DFT results

[HSE] Cs3PbLa4Ta5O21 (P1): calculated minimum direct band gap = 4.33 eV
[r²SCAN] AlCuNi5Pt10Zn3 (Pm, monoclinic): enthalpy of formation = -0.4 eV atom⁻¹
[r²SCAN] CsScTe2 (I4/mcm, tetragonal), (110)-oriented surface: surface energy = 0.1 J/m^2
[r²SCAN] Nb2PtS6 (P-3m1, trigonal): D_calc = 5.11 g/cc, formation energy with respect to competing phases = 42 meV per atom, cohesive energy per atom = 4.95 eV atom⁻¹, total density of states (TDOS) at EF = 0.42 per eV per atom
[HSE] Bi2Ca7O6Si (Cmcm, orthorhombic): calculated bandgap energy = 1.9 eV
[r²SCAN] YOsIr (Imma), (001) surface: E_vac − EF = 4.0 eV
[GGA-PBEsol] Heusler GeNi2Zn: modulus of rigidity = 42 GPa, E-modulus = 117 GPa
[r2SCAN+rVV10] ordered Hg0.25Zn0.75S (P-43m, cubic), (110)-oriented surface (remark: on (110), O next to Zn, H to S): H2O dissociation barrier relative to the adsorbed molecule at the DFT level used = 0.77 eV, saddle-point energy for dissociating H2O with the trial's exchange-correlation functional = -0.31 eV, energy of H2O fragments coadsorbed on neighboring sites, in the trial's functional = -1.12 eV
[r²SCAN] C2TiW (I4_1/amd, tetragonal), hydrogen in an interstitial position (H_i): binding energy Eb of one inserted H atom = -1.75 eV, ΔV_rel(H_i) = 4.1 Å^3, M_tot(host cell + one H atom) − M_tot(host cell) = 0.00 μ_B
[LDA] In12Sn3Zr5 (I4/m, tetragonal), hydrogen in an interstitial position (H_i): binding energy Eb of one inserted H atom = -0.44 eV, ΔV_rel(H_i) = 4.3 Å^3, M_tot(host cell + one H atom) − M_tot(host cell) = 0.00 μ_B
[GGA-PBEsol] ordered Ge0.5Si0.5O2 (C222_1, orthorhombic): D_calc = 3.13 g/cc, formation energy with respect to competing phases = 61 meV per atom
[r²SCAN] inverse spinel Mg2SnO4 (Imma): enthalpy of formation = -2.5 eV atom⁻¹
[r²SCAN] strontium dicarbide (P4_2/mmc, tetragonal): net magnetization = 0.0 μB per atom
[r²SCAN] Ni6RuZn (Fm-3m, cubic): average volume per atom = 11 Å3/atom
[HSE] Ca4CdO5 (R-3m): average volume per atom = 14 Å3/atom
[vdW-DF3-opt2] Br4Mg2Sb (R-3m, rhombohedral): enthalpy of formation = -1.3 eV atom⁻¹
[r2SCAN+rVV10] As4Ni3Zr3 (I-43d, cubic): net magnetization = 0.0 μB per atom
[r²SCAN] Sr4Ca6(O2)(PO4)6 (P-1): depth of the in-gap state of the self-trapped hole = 3.23 eV, self-trapping energy EST of a hole = 1.62 eV
[r²SCAN] BeF4Hg (I4_1/amd, tetragonal): self-trapping energy EST of a hole = 1.06 eV, depth of the in-gap state of the self-trapped hole = 3.55 eV
[r²SCAN] ordered Hf0.2Ti0.8Ni3 (P4/m, tetragonal): enthalpy of formation = -0.4 eV atom⁻¹
[GGA-PBEsol] tantalum metal (P2/m, monoclinic): modulus of rigidity = 57 GPa, E-modulus = 156 GPa [measured: Ta (Im-3m): Young's modulus = 186 GPa (wire); Ta (bcc, Im-3m): shear modulus = 69.2 GPa (polycrystal, 298 K)]
[r²SCAN] RhSiTe (P2_1/c, monoclinic), (100)-oriented surface: non-dissociative H2 adsorption energy with the r2SCAN functional = -0.23 eV
[r²SCAN] Os3B4 (P63/mmc): average volume per atom = 10 Å3/atom
[G0W0 from r2SCAN (with r2SCAN's spin-orbit coupling added)] Ba2O9Si2Y2 (P2_1/c, monoclinic): calculated G0W0+SOC direct band gap = 7.03 eV, smallest vertical gap minus band gap by single-shot GW including spin-orbit effects = 0.00 eV